First-principles data

[r²SCAN, for the best-conducting or the mean polarisation] Bi₂Sm₆O₇ (P-4m2): lowest plasmon energy (best-conducting or mean polarization) = 2.02 eV
[HSE06 with independent particles, at long wavelengths] HfOS (P4/nmm), wavelength: 193: independent-particle refractive index n(λ → ∞) from the HSE06 band structure = 2.72, static birefringence Δn (HSE06, IPA) = 0.062
[r²SCAN+rVV10] Mg4Be16Se17S3 (P-4m2): K0 = 76 GPa
[r2SCAN] YSiBr₅ (P2₁/m): theoretical Kane parameter Ep for the transition across the lowest direct bandgap = 1.55 eV